First-principles data

* monoclinic Ta4Rh9Pt7(010) slab (Pm): r2SCAN meta-GGA E_surf 2.39 J m⁻²